Within r²SCAN, Ga$_{5}$Ni$_{2}$Ca (space group #71) is found to have an interband contribution to ε$_{2}$ at 0.5 eV of 42, an interband contribution to ε$_{2}$ at 0.75 eV of 40, an interband contribution to ε$_{2}$ at 1 eV of 46, an interband contribution to ε$_{2}$ at 1.25 eV of 35, an interband contribution to ε$_{2}$ at 1.5 eV of 30 and an interband contribution to ε$_{2}$ at 2 eV of 20.